orthorhombic Al4TaTi [Amm2, #38], (010) face, 9.7 Å thick / r²SCAN / work function 4.33 eV